Calculated properties

Task: estimate the r2SCAN+rVV10 result for a C atom (in a molecule with no bond to the surface; bonded to 3 H and C) of intact adsorbed acetic acid on α-cristobalite SiO2(101) slab with single (Q3) silanols at a coverage of 4.9 nm⁻² (adsorbate coverage of 0.61 per nm²).
Answer: bond length C-H 1.09 Å, bond length C-C 1.49 Å and height above the adsorbate-free surface's top heavy atom 2.4 Å